Computed values

compound, space group, case, method, remark, smallest-magnitude principal value of the ¹⁷⁷Hf hyperfine tensor [MHz], ¹⁷⁷Hf HFC principal value Aii (second largest in magnitude) [MHz], largest-magnitude principal value of the ¹⁷⁷Hf hyperfine tensor [MHz]
monoclinic HfO2, P21/c, "silicon-vacancy pair (Si_Hf–V_O), charge -1, spin 1/2, on the O site with 3 Hf at a mean 2.08 Å, about C1 symmetry, nucleus: Hf with 6 O at 2.02 to 2.20 Å, 3.42 Å from the atom with the most spin", HSE06, the isotropic part lacks core polarization, 26.3, 28.1, 34.1